According to HSE06-D3(BJ)//r2SCAN+rVV10, the reaction O-Sb(NMe2)2* + H2O → O-Sb(NMe2)(OH)* + HNMe2 (co-reactant's ligand exchange; following O-H* + Sb(NMe2)3 → O-Sb(NMe2)2* + HNMe2; the grafted Sb is bonded to one O of the surface) on OH-terminated α-cristobalite SiO₂(101), 4.9 single SiOH/nm² (1.63 nm² slab cell) (remark: r2SCAN+rVV10 missed its lab check on barriers; a higher saddle may lie on the way; the saddle covers only a later part of the step) has a forward reaction barrier from the adsorbed state of 0.48 eV and a transition-state energy relative to the separated reactants of -0.19 eV.